Computed values

## half-Heusler MgNiSb, Mg-site In, 1 in every 8 substituted
BLYP results
density of states within about 0.4 eV of the Fermi level: 0.461 states/eV per atom